DFT results

According to HSEsol, a 2D sheet of Janus SnSSe (3 layers) (remark: doubtful) has an ionization potential (IP) of 6.91 eV. At the GGA-PBEsol level, Hf substituting for Ti (11-fold site) in Ti (P6/mmm) (2.78% Hf) shows a lattice parameter along the a axis of 4.522 Å, a length of lattice vector c of 2.799 Å, an average nearest-neighbor distance at the 11-coordinate dopant site of 2.872 Å and a change in cell volume per atom of 0.812 %.